LAK on r2SCAN geometries predicts that a Zn atom (bonded to 3 O; to 4 O without the defect; 2.76 Å from the defect) at an O vacancy holding one H (charge -1; as H on metal; the missing O was bonded to 4 Zn; nearest metals Zn at 1.8 Å, Zn at 1.9 Å, Zn at 2.2 Å, Zn at 2.8 Å and Zn at 3.4 Å) in amorphous In-Zn-O with In:Zn = 1:5 (remark: such values missed their lab check; a learned potential made the glass; it may ionize in a larger cell; metals trap two of the electrons, and in HSE06 such forms are almost never as stable as charge +1) has a QCC C_Q for Zn-67 of 51.0 MHz. scalar-relativistic r2SCAN gives a single gas-phase pair of neutral B and Ga atoms (lowest electronic state found, classical scattering by the repulsive part of the potential, B striking Ga at rest, by laboratory energy) (remark: not checked against measurements) a Sn(E = 116 eV) of 53.9 eV Å², a Sn(E = 347 eV) of 86.9 eV Å², a Sn(E = 1155 eV) of 130 eV Å² and a Sn(E = 3465 eV) of 156 eV Å².